Calculated properties

formula & symmetry & theory & remark & result \\
\hline
Si2PH & Pnma & DFT (r2SCAN) & - & largest principal effective mass of holes 2.87 m0; hole DOS mass 1.68 m0; vertical energy spacing from the valence band edge to the next band below 0.07 eV; minimum VB1–VB2 splitting over states near the VBM 0.00 eV; average in-plane me* 0.44 m0 \\
half-Heusler ZrIrAs & - & r2SCAN+rVV10 & - & largest principal effective mass of holes 0.50 m0; vertical energy spacing from the valence band edge to the next band below 0.00 eV; minimum energy separation to the next conduction band for states near the CBM 2.04 eV; minimum VB1–VB2 splitting over states near the VBM 0.00 eV; averaged effective mass of the heavier carrier type (electron or hole) 0.50 m0 \\
PtSnS & #29 & r2SCAN+rVV10 & - & largest principal effective mass of holes 0.76 m0; vertical energy spacing from the valence band edge to the next band below 0.73 eV; minimum energy separation to the next conduction band for states near the CBM 0.26 eV; minimum VB1–VB2 splitting over states near the VBM 0.19 eV; averaged effective mass of the heavier carrier type (electron or hole) 0.51 m0 \\
SiSe2 & #122 & r2SCAN+rVV10 & - & largest principal effective mass of holes 1.15 m0; vertical energy spacing from the valence band edge to the next band below 0.67 eV; minimum energy separation to the next conduction band for states near the CBM 0.00 eV; minimum VB1–VB2 splitting over states near the VBM 0.32 eV \\
Cs2SrTa2O7 & #166 & DFT (r2SCAN) & or more & largest principal effective mass of holes 50 m0 \\
Sb2O3 & #45 & DFT (r2SCAN) & - & largest principal effective mass of holes 1.46 m0; vertical energy spacing from the valence band edge to the next band below 0.58 eV; minimum energy separation to the next conduction band for states near the CBM 0.94 eV; minimum VB1–VB2 splitting over states near the VBM 0.48 eV; averaged effective mass of the heavier carrier type (electron or hole) 1.20 m0; mean effective mass ratio max(me*, mh*)/min(me*, mh*) 2.06 \\
Sn3Te2Br2 & #166 & r2SCAN+rVV10 & - & largest principal effective mass of holes 1.30 m0; vertical energy spacing from the valence band edge to the next band below 1.22 eV; minimum energy separation to the next conduction band for states near the CBM 0.30 eV; minimum VB1–VB2 splitting over states near the VBM 0.86 eV; average in-plane me* 0.18 m0 \\
BiCl & #12 & PBE+D3 & - & largest principal effective mass of holes 1.70 m0; hole DOS mass 0.47 m0; vertical energy spacing from the valence band edge to the next band below 0.09 eV; minimum VB1–VB2 splitting over states near the VBM 0.02 eV; contrast in directionality between electrons and holes 10.2; averaged effective mass of the heavier carrier type (electron or hole) 0.31 m0 \\